Simulation summary

At the r2SCAN level, KBa2ClF4 [P4/mmm] shows a calculated smallest direct band-gap energy Eg,dir of 5.90 eV.